First-principles data

Formula	Space group	System	Theory	Result
ZnCuAgPt	Pmm2	-	DFT-r2SCAN	DOS within ~0.2 eV of EF 0.277 states/eV per atom; mean Fermi velocity ⟨vF⟩ 9.161 10⁵ m/s
manganese monosulfide	R3̄m	point defect Sᵢ×, 28-atom supercell, S-rich conditions	DFT-PBEsol	energy of formation 1.2 eV